formula; system; theory; hole eff. mass (directional harmonic avg.) [m₀]
ZrPtS2Se2; 2D sheet; PBE; 0.359